Ge vacancy near the heterointerface of Si₀.₇₅Ge₀.₂₅ coherently grown on Si(001), 3.4 Å from interface 1 on the Si₀.₇₅Ge₀.₂₅ side, at a site with 2 Ge and 2 Si nearest neighbours | HISS (remark: one site in one model; includes a wider rearrangement of the stack; the same calculation in HSE06 missed its lab check) | effective U for charge state +1 -0.04 eV | effective U for charge state 0 0.73 eV | effective U for charge state -1 0.29 eV
amorphous InGaZnO₄ containing an O_i defect, at a site where it rests at charge 0 as a peroxide ion, with O bonded to Ga at 1.99 Å, Zn at 2.06 Å, In at 2.30 Å, and O bonded to Zn at 1.99 Å, Zn at 2.20 Å | DFT (r2SCAN) (remark: a learned potential made the glass; not checked against measurements, and a related check on crystals missed; a single hole may be bound too weakly; one site in one model; the holes would rather be in the valence band) | effective U parameter (correlation energy) 0.47 eV
an N vacancy near the interface of SiO2 on Si3N4, 4.6 Å into the amorphous Si3N4 from interface 1, at a site bonded to 3 Si | hybrid DFT (HSE06) (remark: one site in one model; this method missed its lab check) | effective U for charge state -1 0.82 eV
O₂ molecule at an interstitial site in amorphous InGaZnO with an In:Ga:Zn ratio of 4:1:1, adjacent to a void, where the charge 0 state is a triplet O₂ molecule with no metal bound to either O | HSE06 (relaxed in HSE06) (remark: a learned potential made the glass; not checked against measurements, and a related check on crystals missed; one site in one model) | effective U parameter (correlation energy) 0.69 eV